Computed values

Q: What does r²SCAN+D4 give for AsTe2 (R-3m, #166)?
A: The computed E_g is 0.0 eV.

Task: estimate the rSCAN result for tungsten carbide (P213, #198).
Answer: formation energy 0.7 eV/atom
Experimentally, WC (P-6m2) has a formation enthalpy of -40.2 kJ/mol, or -0.208 eV/atom (298 K).

Task: estimate the r2SCAN result for Sr4Al5La (P4/mmm) (on the lattice of Sr4Mg5La) (remark: doubtful).
Answer: density of states within about 0.2 eV of the Fermi energy 0.615 states/eV per atom

Q: What does PBEsol give for K2LiSb (Cmcm)?
A: The computed minimum direct energy gap is 1.013 eV.

Q: What does vdW-DF give for NbVN2 (Imm2, #44)?
A: The volume per atom is 10 Å3/atom.

Task: estimate the MACE-MPA-0 (machine-learned potential) result for Pb2Hg3SSe4 (R3m, #160).
Answer: C44 7.83 GPa, Poisson's ratio (Voigt–Reuss–Hill average) 0.360, longitudinal sound velocity v_l (polycrystalline) 2.599 km s⁻¹, transverse elastic wave velocity in the polycrystal 1.216 km s⁻¹ and θ_D from the mean sound velocity 130.1 K

Q: What does PBEsol give for FeB-type MnB (Pnma) (+1.5% uniaxial strain along [010], other dimensions held)?
A: The density of states within about 0.2 eV of the Fermi energy is 0.574 states/eV per atom, the spin polarization ratio near the Fermi energy is 30.85 %, the largest atomic spin magnetic moment is 1.846 Bohr magnetons, the E_strain is 2.862 meV per atom and the axial stress under uniaxial loading (tensile positive) is 7.868 GPa.

Task: estimate the GW (G0W0@HSE06) result for Rb2MgIBr3 (Immm, #71) (at 3 GPa).
Answer: computed minimum direct energy gap 6.673 eV

Task: estimate the r2SCAN result for Ba2CoOsO6 (Fm-3m) (remark: not the ground state).
Answer: volume per atom 13 Å3/atom

Q: What does HSE06 give for Hg2Cd4S3Se3 (P3m1) (at 1 GPa)?
A: The cell parameter a is 4.240 Å, the c-axis lattice parameter is 20.77 Å, the theoretical density is 6.080 g cm⁻³, the average nearest-neighbor distance ⟨d_NN⟩ is 2.573 Å, the min. Se–1NN distance is 2.621 Å and the d_max from Se to its first coordination shell is 2.659 Å.

Task: estimate the HSE06 result for SrAg2Te2 (P-3m1) (remark: doubtful: the cell is unstable against strain in DFT).
Answer: bulk modulus 41 GPa

Q: What does PBEsol+SOC give for Cr2NiCu (P4/mmm, #123)?
A: The density of states within about 0.4 eV of the Fermi energy is 1.047 states/eV per atom, the largest atomic spin magnetic moment is 1.456 Bohr magnetons and the largest orbital moment magnitude on any atom is 0.007 Bohr magnetons.

Q: What does HSE06 give for Sn2Te (P63/mmc, #194) (remark: doubtful)?
A: The density of states within about 0.2 eV of the Fermi energy is 0.504 states/eV per atom.

Task: estimate the HSE06@PBE result for SnSi2O6 (C222, #21).
Answer: computed E_g 5.2 eV

Q: What does PBEsol give for nickel metavanadate (Cmmm, #65) (on the lattice of NiTa2O6)?
A: The magnetic moment per atom is 0.2 μ_B/atom.

Task: estimate the r2SCAN result for MgHgZnS3 (Imm2).
Answer: electron band mass 0.19 mₑ

Q: What does DD-r²SCANH give for NaCuSe (Cmme, #67) (+1% biaxial strain in the (001) plane)?
A: The computed minimum direct energy gap is 3.856 eV and the median photon energy of the optical transitions is 6.650 eV.

Q: What does PBEsol give for IrPt2PdSi4 (Pm, #6) (-2.4% uniaxial strain along [001], other dimensions held)?
A: The average nearest-neighbor distance ⟨d_NN⟩ is 2.398 Å, the min. Ir–1NN distance is 2.384 Å and the d_max from Ir to its first coordination shell is 2.865 Å.

Task: estimate the PBEsol+SOC result for VInSbF6 (P3, #143) (spins parallel).
Answer: magnetic moment per atom 0.3 μ_B/atom

Task: estimate the r2SCAN result for LuPdSn2 (P4/nmm, #129).
Answer: volume per atom 22 Å3/atom

Task: estimate the PBEsol result for GaAl3B2N6 (P3m1, #156) (at 10 GPa).
Answer: computed minimum direct energy gap 3.881 eV

Task: estimate the PBEsol result for yttrium disulfide (C2/m, #12).
Answer: volume per atom 22 Å3/atom

Task: estimate the r²SCAN+D3(BJ) result for C10H4N2S2 (P-1, #2) (remark: doubtful).
Answer: electron band mass 2.08 mₑ

Q: What does PET-OMat-S (machine-learned potential) give for Hf3FeCo2 (P4/mmm)?
A: The formation energy is -0.4 eV/atom.